First-principles data

With DFT (PBEsol), we obtain for the band of the Si-O stretch of OH bonded to Hf and Si (one mode per cell) at the reacting site after the step O-HfCl3* + glycol → O-HfCl2(OCH2CH2OH)* + HCl (earlier: HfCl4 binds at O-H and loses Cl as HCl) on α-cristobalite SiO2(101) with 4.9 single silanols per nm² (1.6 nm² cell) (remark: not checked against measurements; another conformer than in r2SCAN+rVV10; the product may have lower forms; rough, from few k-points) an in-plane IR intensity per cell (x + y) of 170 km/mol.